When AlLa₂O₆Sc (space group R3̄) is calculated with PBEsol (remark: doubtful: the cell and its end members may not have kept one structure), the energy of mixing from LaAlO3 and LaScO3 in the R-3c structure is 7.573 meV/atom.